compound	system	theory	site spin magnetisation (Voronoi-cell integration) [electrons]
monoclinic HfO2	nearest-neighbor Lu_Hf–Zr_Hf pair, charge +1, spin 1, about C1 symmetry, nucleus: Hf with 7 O at 2.04 to 2.20 Å, 2.11 Å from the atom with the most spin	PBEsol on HSE06 geometries	-0.012